Simulation summary

crystal	symmetry	theory	result
Ga$_4$Pd$_4$La$_3$	Immm	r2SCAN	density 7.849 g/cm³; mean distance to the nearest neighbour 2.724 Å; lattice constant a 4.160 Å; lattice constant b 4.426 Å; lattice constant c 25.77 Å; mean distance from the Ga site to its first shell of neighbours 2.540 Å
PdRhTi$_6$	Pm-3	r2SCAN	density 6.513 g/cm³; mean distance to the nearest neighbour 2.576 Å; lattice constant a 5.021 Å; mean distance from the Ti site to its 14 nearest neighbours 2.918 Å